DFT results

crystal & symmetry & system & method & result \\
\hline
FePd$_{4}$Ni$_{4}$ & #139 & +3% equibiaxial strain in (110) & PBEsol & V/N 12.8 A^3/atom \\
Sr3AsClBr2 & P4/mmm & -1% biaxial strain in the (001) plane & PBEsol & theoretical direct gap E$_{g}$,dir 1.319 eV \\
Sr2PbO4-type Cd$_{2}$SnO$_{4}$ & - & - & r²SCAN & heat of formation -1.57 eV/atom \\
In2Al5P3As4 & R3m & at 1 GPa & MACE-MPA-0+D3(BJ) (machine-learned potential) & V/N 22.9 A^3/atom \\
ScNbMnFe & P42/mmc & +4.5% biaxial strain in the (001) plane, other dimensions held & PBEsol+SOC & DOS within ~0.2 eV of E$_{F}$ 0.955 states/eV per atom; largest local magnetic moment (spin contribution) 0.712 μ_B; largest orbital moment magnitude on any atom 0.023 μ_B \\
Ti2CoMg & F-43m & on the lattice of Mn2CoMg & WC & magnetization M 0.28 μB/atom \\
2H-WSSe & - & - & r²SCAN & DOS within ~0.2 eV of E$_{F}$ 0.388 states/eV per atom \\
IrRuRh₄Ni₂Al₈ & Imm2, no. 44 & - & r²SCAN & DOS within ~0.4 eV of E$_{F}$ 0.359 states/eV per atom \\
Ni$_{2}$CrAl$_{3}$O$_{8}$ & #166 & - & PBEsol & DOS within ~0.4 eV of E$_{F}$ 0.645 states/eV per atom; spin polarization near the Fermi level -32.91 %; largest local magnetic moment (spin contribution) 2.725 μ_B \\
Ni$_{5}$Ag$_{4}$ & #139 & - & LAK & magnetization M 0.35 μB/atom \\
In3S4 & C2/m & - & PET-OMat-S (machine-learned potential) & Debye characteristic temperature from elastic data 247.4 K \\
Co$_{10}$CuPd & #8 & - & PET-OMat-S (machine-learned potential) & bulk elastic modulus 175 GPa \\
Hf$_{5}$VC$_{6}$ & #12 & - & LAK & V/N 12.1 A^3/atom \\
ZnMn$_{2}$TiO$_{6}$ & #146 & - & PBEsol+DMFT & theoretical electronic band gap 2.61 eV \\
TiMnCoGa & #216 & -2.4% equibiaxial strain in (001) & PBEsol+SOC & theoretical electronic band gap 0.00 eV \\
BaInCuS$_{3}$ & #63 & - & PBEsol & median photon energy hν for optical transitions 4.552 eV \\